Computed values

With r²SCAN ΔSCF, we obtain for an O atom (neighbours Ga at 1.88 Å (which has 4 O), Ga at 2.00 Å (3 O), Zn at 2.08 Å (4 O), Zn at 2.30 Å (4 O); 2.47 Å from the defect) at an O vacancy (charge 0; the missing O was bonded to 2 Ga and 2 Zn; nearest metals Ga at 1.5 Å, Zn at 1.8 Å, Zn at 1.9 Å, Ga at 2.4 Å and Zn at 3.5 Å) in a-InGaZnO4 cooled at a rate of 3 × 10¹² K/s (remark: not checked against measurements; a learned potential made the glass) a core-level O 1s binding-energy shift (relative to its element's mean in the defect-free film) of 0.28 eV. With PBEsol ΔSCF on r²SCAN+rVV10 geometries, we obtain for an O atom (bonded to 2 O) of intact adsorbed O3 on clean NiSi(010) surface (indexed in Pnma with b as the shortest axis) (surface coverage 0.89 nm⁻²) (remark: not checked against measurements; the thin slab distorts; the surface is metastable, as it has a lower form; at best metastable, as a reacted form is lower) a core-level O 1s binding-energy shift (relative to O bonded to 2 O in gaseous O3, after adding the adsorbate-free surface's work function) of -9.78 eV. With LAK ΔSCF on r²SCAN geometries, we obtain for an O atom (neighbours Zn at 2.03 Å (which has 3 O), Zn at 2.03 Å (5 O), Zn at 2.05 Å (4 O), Zn at 2.10 Å (4 O), Zn at 2.23 Å (5 O); 2.54 Å from the defect) at interstitial H (charge -1; as H on metal; nearest metals Zn at 1.6 Å, Zn at 1.7 Å, Zn at 2.4 Å, Zn at 2.6 Å and Zn at 3.1 Å) in amorphous oxide of In and Zn in the atomic ratio 1:5 (remark: not checked against measurements; a learned potential made the glass; usually not the lowest form at this charge; without the cell's charged background, about 0.2 eV higher per unit of positive charge) a core-level O 1s binding-energy shift (relative to its element's mean in the defect-free film) of -0.51 eV. Calculations on an O atom (neighbours In at 2.09 Å (which has 6 O), In at 2.09 Å (6 O), In at 2.19 Å (6 O); 2.58 Å from the defect) at interstitial H (charge -1; as H on metal; nearest metals Ga at 1.5 Å, In at 2.3 Å, In at 2.5 Å, In at 3.3 Å and Ga at 3.4 Å) in amorphous oxide of In and Ga in the atomic ratio 3:1 with LAK ΔSCF on r²SCAN geometries (remark: not checked against measurements; a learned potential made the glass; usually not the lowest form at this charge; includes a lasting rearrangement of the glass; without the cell's charged background, about 0.2 eV higher per unit of positive charge) yield a core-level O 1s binding-energy shift (relative to its element's mean in the defect-free film) of -1.03 eV.